Calculated properties

With r2SCAN+rVV10, we obtain for defect chalcopyrite ZnAl2Se4 a net moment of 0.0 μB/atom.